DFT results

Formula  Space group  Case  Method  Remark  Net spin moment of the cell [μB]  Largest spin moment on one atom [μB]
BaTiO3  Amm2  neutral O vacancy (next to 1 Ti), 30-atom cell  revPBE  doubtful: the moment doesn't fit the electron count, so bands are partly filled on this k-mesh  1.429  0.300